Computed values

At the HSE06 ΔSCF on r²SCAN+rVV10 geometries level, a C atom (bonded to 3 H and C; 2.2 Å above the adsorbate-free surface's top heavy atom) of intact adsorbed iPrOH on dried a-SiO2 slab with a free OH coverage of 1.4 nm⁻² and strained Si exposed at the surface (adsorbed at an areal density of 0.69/nm²) (remark: its lab check passed, but had no case like this; one small patch, and a learned potential made the glass; the surface is metastable, as it has a lower form; at best metastable, as a reacted form is lower) shows a C 1s core-level binding energy (CLBE, from the surface's pre-adsorption vacuum level, aligned to one measured peak) of 292.00 eV. According to PBEsol ΔSCF on r²SCAN+rVV10 geometries, a C atom (in C2H3O; bonded to 3 H and C) of reacted acetic acid (split into C2H3O (on Ta) and OH (on Ta)) on bare cubic TaN(100), distorted (coverage 0.65 per nm²) (remark: its lab check passed, but had no case like this; the thin slab distorts; the surface is metastable, as it has a lower form; the slab is probably too thin, so it may be 0.4 eV off; other products may be lower) has a C 1s binding energy (referenced to the Fermi level, calibrated to one measured line) of 284.94 eV. According to HSE06 ΔSCF on r²SCAN+rVV10 geometries, a C atom (bonded to 3 H and N; one of 6 alike) of gaseous (cyclopentadienyl)tris(dimethylamido)hafnium (HfCp(NMe2)3) (gas phase, single molecule) (remark: its lab check passed, but lacked some of these elements) has a C 1s ionization potential (IP, relative to vacuum, aligned to one experimental line) of 290.76 eV and a XPS chemical shift of C 1s vs. C bonded to 4 H in CH4(g) of -0.08 eV. According to PBEsol ΔSCF on r²SCAN+rVV10 geometries, a C atom (bonded to 3 H and Si; one of 3 alike) of intact adsorbed SiMe3(NMe2) on fluorinated monoclinic HfO2(-111) with a surface F density of 18.3 × 10¹⁴ cm⁻² (adsorbed at an areal density of 0.76/nm²) (remark: its lab check passed, but had no case like this; the surface is metastable, as it has a lower form; a bond of the surface opens) has a C 1s core-level binding energy (CLBE, from the surface's pre-adsorption vacuum level, aligned to one measured peak) of 291.24 eV. According to r²SCAN ΔSCF on r²SCAN+rVV10 geometries, a C atom (in C2H5; bonded to 2 H and C, and to 3 Co of the surface) of reacted GaEt3 (split into C4H10Ga (on Co) and C2H5 (on Co)) on pristine Co(0001) (adsorbed at an areal density of 1.19/nm²) (remark: its lab check passed, but had no case like this; other products may be lower) has a C 1s binding energy (referenced to the Fermi level, calibrated to one measured line) of 283.90 eV. According to PBEsol ΔSCF on r²SCAN+rVV10 geometries, a C atom (bonded to H and 2 N, and to 2 Mo of the surface) of intact adsorbed 1,2,4-triazole on pristine Mo(110) (adsorbed at an areal density of 0.89/nm²) (remark: its lab check passed, but had no case like this) has a C 1s binding energy (referenced to the Fermi level, calibrated to one measured line) of 285.96 eV. At the r²SCAN ΔSCF on r²SCAN+rVV10 geometries level, a C atom (in C5H8O2; bonded to 3 H and C; one of 2 alike) of reacted acetylacetone (enol) (inserted into a surface Si-Si bond) on (2×1)-reconstructed Si(100) surface with one Si–NH2 and one Si–H per dimer, all Si–NH2 on the same side of the row (adsorbed at an areal density of 0.85/nm²) (remark: other products may be lower) shows a C 1s core-level binding energy (CLBE, from the surface's pre-adsorption vacuum level, aligned to one measured peak) of 289.42 eV. According to PBEsol ΔSCF on r²SCAN+rVV10 geometries, a C atom (bonded to 2 H, N and C) of intact adsorbed BuNH2 on pristine Cu(111) (adsorbed at an areal density of 1.14/nm²) (remark: its lab check passed, but had no case like this; the hole is probably overscreened in this small cell) has a C 1s binding energy (referenced to the Fermi level, calibrated to one measured line) of 285.89 eV. According to r²SCAN ΔSCF on r²SCAN+rVV10 geometries, a C atom (in C3NiO3; bonded to O and Ni, and to Ru of the surface; one of 2 alike) of the adsorbed product of the step Ni(CO)4 → Ni(CO)3* + CO* on pristine Ru(0001) (adsorbed at an areal density of 0.99/nm²) (remark: its lab check passed, but had no case like this; the product may have lower forms) has a C 1s binding energy (referenced to the Fermi level, calibrated to one measured line) of 285.62 eV. At the r²SCAN ΔSCF on r²SCAN+rVV10 geometries level, a C atom (bonded to 3 H and C; one of 3 alike) of gaseous triethylaluminium (AlEt3) (isolated molecule) (remark: its lab check passed, but lacked some of these elements) shows a C 1s ionization potential (IP, relative to vacuum, aligned to one experimental line) of 290.35 eV, a XPS chemical shift of C 1s vs. C bonded to 4 H in CH4(g) of -0.49 eV, an initial-state contribution to the C 1s core-level shift relative to C bonded to 4 H in gas-phase CH4 of 0.18 eV and a final-state component ΔE_final of the C 1s shift from C bonded to 4 H in CH4 gas of -0.67 eV. At the RPBE ΔSCF on r²SCAN+rVV10 geometries level, a C atom (bonded to 3 H and C; C-C 1.50 Å) of intact adsorbed acetylacetone (enol) on pristine Rh(111) (adsorbed at an areal density of 1.01/nm²) (remark: its lab check passed, but had no case like this) shows a C 1s binding energy (referenced to the Fermi level, calibrated to one measured line) of 284.51 eV. At the r²SCAN ΔSCF on r²SCAN+rVV10 geometries level, a C atom (bonded to 2 C and N) of intact adsorbed aniline on amorphous InGaZnO4 with 6.9 OH per nm² (coverage 0.86 per nm²) (remark: its lab check passed, but had no case like this; one small patch, and a learned potential made the glass; the surface is metastable, as it has a lower form) shows a C 1s core-level binding energy (CLBE, from the surface's pre-adsorption vacuum level, aligned to one measured peak) of 291.06 eV. According to HSE06 ΔSCF on r²SCAN+rVV10 geometries, a C atom (bonded to O and 2 C; one of 4 alike) of gaseous bis(acetylacetonato)tin (Sn(acac)2) (gas phase, single molecule) has a C 1s ionization potential (IP, relative to vacuum, aligned to one experimental line) of 292.48 eV and a XPS chemical shift of C 1s vs. C bonded to 4 H in CH4(g) of 1.64 eV. At the PBEsol ΔSCF on r²SCAN+rVV10 geometries level, a C atom (in CH3O3S, which has no bond to the surface; bonded to 3 H and S) of reacted MeSO3H (split into CH3O3S (with no bond to the surface) and H (on O)) on (111) face of TiN with a full O adlayer, one-third H-capped, occupying the positions of the missing next N layer (adsorbed at an areal density of 1.08/nm²) (remark: its lab check passed, but had no case like this; an idealized termination; other products may be lower; the hole is probably overscreened in this small cell; a charge-transfer final state, so the main line may lie higher) shows a C 1s binding energy (referenced to the Fermi level, calibrated to one measured line) of 286.42 eV. According to PBEsol ΔSCF on r²SCAN+rVV10 geometries, a C atom (in C2H6ClSi; bonded to 3 H and Si; one of 2 alike) of reacted SiMe2Cl2 (split into C2H6ClSi (on Ir) and Cl (on Ir)) on pristine Ir(111) (adsorbed at an areal density of 0.98/nm²) (remark: its lab check passed, but had no case like this; other products may be lower) has a C 1s binding energy (referenced to the Fermi level, calibrated to one measured line) of 283.44 eV. According to r²SCAN ΔSCF on r²SCAN+rVV10 geometries, a C atom (in C12H13Ru; bonded to H and 2 C, and to Ru of the surface; one of 2 alike) of reacted (benzene)(1,3-cyclohexadiene)ruthenium (split into C12H13Ru (on Al and Ru) and H (on Ru)) on clean RuAl(110) slab (adsorbed at an areal density of 1.00/nm²) (remark: its lab check passed, but had no case like this; other products may be lower) has a C 1s binding energy (referenced to the Fermi level, calibrated to one measured line) of 284.22 eV. According to PBEsol ΔSCF on r²SCAN+rVV10 geometries, a C atom (bonded to 2 H, C and Ru; one of 2 alike) of gaseous tricarbonyl(2,3-dimethylbutadiene)ruthenium (Ru(dmbd)(CO)3) (gas phase, single molecule) (remark: its lab check passed, but lacked some of these elements) has a C 1s ionization potential (IP, relative to vacuum, aligned to one experimental line) of 289.96 eV and a XPS chemical shift of C 1s vs. C bonded to 4 H in CH4(g) of -0.88 eV. At the RPBE ΔSCF on r²SCAN+rVV10 geometries level, a C atom (bonded to O and Co, and to 2 Si and Ti of the surface) of intact adsorbed CoCp(CO)2 on clean (001)-oriented C54 TiSi2 surface (adsorbed at an areal density of 0.64/nm²) (remark: its lab check passed, but had no case like this; the thin slab distorts; the surface is metastable, as it has a lower form; at best metastable, as a reacted form is lower; a bond of the surface opens) shows a C 1s binding energy (referenced to the Fermi level, calibrated to one measured line) of 284.27 eV. At the r²SCAN ΔSCF on r²SCAN+rVV10 geometries level, a C atom (in CH3In; bonded to 3 H and In) of reacted InMe3 (split into CH3In (on Ge) and 2 × CH3 (on Si)) on H/Si0.5Ge0.5(100)-(2×1) with two H per dimer, one on each atom (adsorbed at an areal density of 0.82/nm²) (remark: its lab check passed, but had no case like this; one random arrangement of the alloy; other products may be lower) shows a C 1s core-level binding energy (CLBE, from the surface's pre-adsorption vacuum level, aligned to one measured peak) of 288.32 eV. At the PBEsol ΔSCF on r²SCAN+rVV10 geometries level, a C atom (bonded to 2 H, N and C; one of 4 alike) of intact adsorbed Zr(NEtMe)4 on bare, unpassivated (0001) surface of the α polymorph of Al2O3 (adsorbed at an areal density of 0.73/nm²) (remark: its lab check passed, but had no case like this) shows a C 1s core-level binding energy (CLBE, from the surface's pre-adsorption vacuum level, aligned to one measured peak) of 290.58 eV. According to HSE06 ΔSCF on r²SCAN+rVV10 geometries, a C atom (bonded to 3 H and C; C-C 1.51 Å) of gaseous N,N'-diisopropylacetamidine (HiPr-amd) (gas phase, single molecule) has a C 1s ionization potential (IP, relative to vacuum, aligned to one experimental line) of 290.79 eV and a XPS chemical shift of C 1s vs. C bonded to 4 H in CH4(g) of -0.05 eV. At the r²SCAN ΔSCF on r²SCAN+rVV10 geometries level, a C atom (bonded to 3 H and Ga, and to Ni of the surface) of intact adsorbed GaMe3 on bare (010) surface of NiSi (space group Pnma, b < a and b < c) (adsorbed at an areal density of 0.89/nm²) (remark: its lab check passed, but had no case like this; the thin slab distorts; the surface is metastable, as it has a lower form; at best metastable, as a reacted form is lower) shows a C 1s binding energy (referenced to the Fermi level, calibrated to one measured line) of 283.36 eV. At the PBEsol ΔSCF on r²SCAN+rVV10 geometries level, a C atom (in C2H6N; bonded to 3 H and N; one of 2 alike) of reacted Sn(NMe2)4 (split into C6H18N3Sn (on Co and Si) and C2H6N (on Si)) on bare CoSi2(111), ending in a Si-Co-Si trilayer (coverage 0.91 per nm²) (remark: its lab check passed, but had no case like this; other products may be lower) shows a C 1s binding energy (referenced to the Fermi level, calibrated to one measured line) of 285.28 eV. According to PBEsol ΔSCF on r²SCAN+rVV10 geometries, a C atom (bonded to 2 H and 2 C) of gaseous 1-isopropylcyclopentadiene (iPrCpH) (gas phase, single molecule) has a C 1s ionization potential (IP, relative to vacuum, aligned to one experimental line) of 290.68 eV and a XPS chemical shift of C 1s vs. C bonded to 4 H in CH4(g) of -0.16 eV. According to HSE06 ΔSCF on r²SCAN+rVV10 geometries, a C atom (bonded to H and 2 C) of intact adsorbed hexafluoroacetylacetone (enol) on monoclinic ZrO2(-111) hydroxylated to 4.5 bridged OH groups/nm² (adsorbed at an areal density of 0.75/nm²) (remark: its lab check passed, but had no case like this; at best metastable, as a reacted form is lower; a bond of the surface opens) has a C 1s core-level binding energy (CLBE, from the surface's pre-adsorption vacuum level, aligned to one measured peak) of 289.73 eV. At the PBEsol ΔSCF on r²SCAN+rVV10 geometries level, a C atom (in C5H7O2; bonded to H and 2 C) of reacted acetylacetone (enol) (split into C5H7O2 (on Ga) and H (on N)) on clean GaN(10-10) slab (adsorbed at an areal density of 1.01/nm²) (remark: its lab check passed, but had no case like this; other products may be lower) shows a C 1s core-level binding energy (CLBE, from the surface's pre-adsorption vacuum level, aligned to one measured peak) of 289.29 eV.